Calculated properties

According to DFT-r2SCAN, an O atom (bonded to 1 In and 2 Ga; 2.99 Å from the defect) at an O vacancy (charge 0; the missing O was bonded to 1 In and 2 Ga; nearest metals Ga at 1.7 Å, In at 1.9 Å, Ga at 2.4 Å, In at 3.3 Å and Ga at 3.4 Å) in amorphous InGaZnO₄ quenched at 3 K/ps (remark: not checked against measurements; a learned potential made the glass; with the core hole its sign may differ) has an initial-state contribution to the O 1s binding energy shift from the average over O atoms in the defect-free film of 0.44 eV and an initial-state chemical shift of the O 1s XPS binding energy from the same atom's defect-free value of 0.42 eV.